First-principles data

Ti_6/1T-HfS2 (monolayer), unreacted adsorbed state | DFT-PBEsol (remark: the same calculation in r2SCAN+rVV10 missed its lab check; its magnetic state differs between methods) | energy of the heaped or upright form less the flat-lying form 0.30 eV
Ta5 cluster on W(110), unreacted adsorbed state | r2SCAN+rVV10 (remark: this method missed its lab check) | energy of the heaped or upright form less the flat-lying form 1.67 eV
Co_6 cluster on uncovered β-Si3N4(0001), unreacted adsorbed state | rev-vdW-DF2 (remark: the same calculation in r2SCAN+rVV10 missed its lab check; an atom lies within the surface; the surface is metastable, as it has a lower form) | energy of the heaped or upright form less the flat-lying form 0.99 eV
Ir6 cluster adsorbed on graphene, unreacted adsorbed state | DFT-PBEsol (remark: the same calculation in r2SCAN+rVV10 missed its lab check; the program warned about an electronic state) | energy of the heaped or upright form less the flat-lying form -1.22 eV
Au5 cluster on Ag(111), unreacted adsorbed state | RPBE (remark: the same calculation in r2SCAN+rVV10 missed its lab check; a larger cell may hold a lower, longer shape) | energy of the heaped or upright form less the flat-lying form 0.16 eV
Pt4 cluster on Cu(100), unreacted adsorbed state | DFT-PBEsol (remark: the same calculation in r2SCAN+rVV10 missed its lab check; a larger cell may hold a lower, longer shape) | energy of the heaped or upright form less the flat-lying form 1.44 eV
5-atom rhodium nucleus on clean WC(0001) (W-terminated), unreacted adsorbed state | DFT-PBEsol (remark: the same calculation in r2SCAN+rVV10 missed its lab check; a larger cell may hold a lower, longer shape) | energy of the heaped or upright form less the flat-lying form 2.70 eV
Mo_5/1T-SnS2 (monolayer), unreacted adsorbed state | DFT-PBEsol (remark: the same calculation in r2SCAN+rVV10 missed its lab check; a much lower form may have been missed; a larger cell may hold a lower, longer shape; rests on an intact structure that is metastable against reacting with the surface; the flat form isn't level) | energy of the heaped or upright form less the flat-lying form -0.83 eV
6-atom rhodium nucleus on the clean MgO(100) surface, unreacted adsorbed state | r2SCAN+rVV10 (remark: this method missed its lab check) | energy of the heaped or upright form less the flat-lying form -2.15 eV
Re_2 cluster supported on a WSe2 monolayer, unreacted adsorbed state | r2SCAN+rVV10 (remark: this method missed its lab check; rests on an intact structure that is metastable against reacting with the surface) | energy of the heaped or upright form less the flat-lying form -0.66 eV
Ti_4 cluster adsorbed on the α-cristobalite SiO2(101) surface at a coverage of 4.9 single silanols/nm², unreacted adsorbed state | r2SCAN+rVV10 (remark: this method missed its lab check; may include a change of the surface itself; rests on an intact structure that is metastable against reacting with the surface; the flat form isn't level) | energy of the heaped or upright form less the flat-lying form -0.40 eV
a 3-atom Au cluster on bare Si(100), with buckled dimers (p(2×2)), unreacted with the surface | DFT-PBEsol (remark: the same calculation in r2SCAN+rVV10 missed its lab check; may include a change of the surface itself; rests on an intact structure that is metastable against reacting with the surface) | energy of the heaped or upright form less the flat-lying form 0.94 eV